Calculations on rubidium cerium plutonium telluride (Rb₃CePu₂Te₆) in C2/m, monoclinic with r2SCAN+rVV10 yield a mean net atomic charge of Rb from Bader analysis of 0.78 e, a mean net atomic charge of Ce from Bader analysis of 1.72 e, a mean net atomic charge of Pu from Bader analysis of 1.63 e and a mean net atomic charge of Te from Bader analysis of -1.22 e.
With r2SCAN+rVV10, we obtain for rubidium indium tin bromide (Rb₂InSnBr₅) in Cmc2₁, orthorhombic a mean net atomic charge of Rb from Bader analysis of 0.85 e, a mean net atomic charge of In from Bader analysis of 0.68 e, a mean net atomic charge of Sn from Bader analysis of 1.18 e and a mean net atomic charge of Br from Bader analysis of -0.71 e.
With r²SCAN, we obtain for Li₁₀N₃At in P6̄m2, hexagonal a mean net atomic charge of Li from Bader analysis of 0.86 e, a mean net atomic charge of N from Bader analysis of -2.51 e and a mean net atomic charge of At from Bader analysis of -1.03 e.
With r²SCAN, we obtain for Mg3MnRh4 in Pmmm a mean net atomic charge of Mg from Bader analysis of 1.59 e, a mean net atomic charge of Mn from Bader analysis of 0.77 e and a mean net atomic charge of Rh from Bader analysis of -1.38 e.
With r2SCAN+rVV10, we obtain for C₁₄H₁₅NO₂S₂ in P2₁, monoclinic a mean net atomic charge of C from Bader analysis of -0.07 e, a mean net atomic charge of H from Bader analysis of 0.08 e, a mean net atomic charge of O from Bader analysis of -1.37 e, a mean net atomic charge of N from Bader analysis of -1.62 e and a mean net atomic charge of S from Bader analysis of 2.07 e.
With r²SCAN, we obtain for the La-Y-Mg compound LaYMg₄ in F4̄3m, cubic a mean net atomic charge of La from Bader analysis of 0.80 e, a mean net atomic charge of Y from Bader analysis of 1.09 e and a mean net atomic charge of Mg from Bader analysis of -0.47 e.
With r2SCAN+rVV10, we obtain for strontium lanthanum yttrium telluride (SrLa₄Y₃Te₈) in R3̄m, rhombohedral a mean net atomic charge of Sr from Bader analysis of 1.37 e, a mean net atomic charge of La from Bader analysis of 1.46 e, a mean net atomic charge of Y from Bader analysis of 1.69 e and a mean net atomic charge of Te from Bader analysis of -1.53 e.
With r2SCAN+U, we obtain for BaLaCoTaO₆ in Cm, monoclinic a mean net atomic charge of Ba from Bader analysis of 1.57 e, a mean net atomic charge of La from Bader analysis of 2.17 e, a mean net atomic charge of Co from Bader analysis of 1.42 e, a mean net atomic charge of Ta from Bader analysis of 2.94 e and a mean net atomic charge of O from Bader analysis of -1.35 e.